Computed values

the thallium plutonium hafnium selenide Tl3Pu2HfSe6 (C2/m) was studied in r²SCAN+rVV10, where its plutonium site moment equals 5.06 μB and its hafnium site moment equals 0.10 μB. TaVPt6 (P4/mmm) was studied in r2SCAN meta-GGA, where its tantalum site moment equals 0.08 μB and its vanadium site moment equals 1.99 μB. Ba2Cu3O4Br2 (I4/mmm) was studied in r²SCAN+U, where its oxygen site moment equals 0.08 μB. Within r2SCAN meta-GGA, the calcium scandium plutonium oxide Ca2ScPuO6 (P2_1/c) is found to have a plutonium site moment of 2.72 μB. C10H15Cl2CrO (P-1) was studied in r²SCAN+rVV10, where its chromium site moment equals 0.79 μB and its oxygen site moment equals -0.13 μB. the barium manganese iridium oxide Ba2MnIr3O12 (R-3m) was studied in r2SCAN meta-GGA, where its manganese site moment equals -2.39 μB and its iridium site moment equals 0.60 μB. Cu2MnBr4 (I-42m) was studied in r²SCAN+U+rVV10, where its manganese site moment equals 4.42 μB. the Ti-Co compound Ti3Co (Pnma) was studied in r2SCAN meta-GGA, where its cobalt site moment equals 0.38 μB. the V-Fe-In compound V6FeIn (Pm-3) was studied in r2SCAN meta-GGA, where its vanadium site moment equals 0.38 μB and its iron site moment equals -2.18 μB. Within r2SCAN meta-GGA, the strontium protactinium titanium oxide Sr3PaTi2O9 (P-3m1) is found to have a protactinium site moment of 0.05 μB and a titanium site moment of 0.33 μB. the sodium cerium uranium selenide Na3CeU3Se8 (R-3m) was studied in r²SCAN+rVV10, where its cerium site moment equals 0.98 μB and its uranium site moment equals 2.44 μB. Within r²SCAN+U, the copper osmium fluoride CuOsF6 (P-31c) is found to have a copper site moment of 0.22 μB, an osmium site moment of 1.33 μB and a fluorine site moment of 0.11 μB. Rb3CeSc2Te6 (C2/m) was studied in r²SCAN+rVV10, where its cerium site moment equals 1.04 μB. the Na-Eu-Ag-In compound NaEuAg2In4 (Amm2) was studied in r2SCAN meta-GGA, where its europium site moment equals 6.85 μB. the chromium titanium telluride Cr2TiTe6 (C2/m) was studied in r²SCAN+rVV10, where its chromium site moment equals 2.97 μB and its titanium site moment equals 0.08 μB. Lu2CuPo2O6(SO4)2 (P-1) was studied in r²SCAN+U, where its copper site moment equals 0.70 μB.